DFT results

Calculations on Mg3BeS2Se2 (R3m) with r2SCAN+D3(BJ) yield a static k value of 8.
With PBEsol, we obtain for Ca2OS (R-3m) a static k value of 16.
Calculations on Ba2H3I (P-3m1) with r2SCAN yield a static k value of 11.